Simulation summary

ordered BiSbSe$_{1.5}$Te$_{1.5}$, I$_{Se}$ center (3-fold site) in a sheet, on 1 of 6 sublattice sites by HSE (remark: doubtful: it includes the strain energy of another functional's geometry) => substitution energy 0.24 eV
Hf3Fe (Cmcm) by SG4 => calculated band gap 0.00 eV
Na4GaI5 (C2/m), (100) surface, 19.7 Å film by SCAN => calculated smallest direct gap 3.453 eV
VWMoRu (F-43m), (110) surface, 6.5 Å film by MS1 => work function 4.71 eV
BaSiTe3 (P-1) by SCAN (remark: doubtful: it includes the strain energy of another functional's geometry) => energy of formation -0.82 eV per atom
SiSTe (P2$_1$/c) by HSE06+D3 => calculated band gap 2.81 eV
Mg$_5$YAg$_6$ (P2/m), (001) surface, slab thickness = 7.1 Å by GGA-PBEsol => surface energy 0.95 J/m²
AgBC4N4 (P-43m), Te substituting for B, 1 in 4 by EV93 => net spin moment of the cell 1 μB, largest spin moment on one atom 0.296 μB
GeO$_2$ (Pna2$_1$), (010) surface, slab thickness = 14.3 Å by r²SCAN => surface energy 1.60 J/m²
Zr$_2$AuAg (P4/mmm), C$_{i}^{0}$ center, periodic cell with 32 atoms by r2SCAN+SOC => density of states within about 0.4 eV of the Fermi level 0.947 states/eV per atom
TaW$_2$Mo (Immm), (010) surface, slab thickness = 6.7 Å by GGA-PBEsol => work function 4.84 eV
BaNb$_2$O$_6$ (Pbam), (100) surface, slab thickness = 6.1 Å by HSEsol => electron affinity 2.89 eV
SrCd$_2$ (Imma) by r2SCAN+D3(BJ)-ATM => density of states within about 0.2 eV of the Fermi level 0.625 states/eV per atom
MnNiS$_4$ (Imma) by LDA (remark: not the ground state; doubtful: it includes the strain energy of another functional's geometry) => energy of formation -0.45 eV per atom
ordered Cd$_{0.8}$Zn$_{0.2}$Se$_{0.4}$Te$_{0.6}$ (C2), Sb$_{Te}$ center (site 3 of 3), on 1 of 9 sublattice sites by SOGGA (remark: doubtful: it includes the strain energy of another functional's geometry) => substitution energy 1.57 eV
CuSO$_4$ (P2$_1$/m) by HISS (remark: not the ground state) => net moment 0.17 μB per atom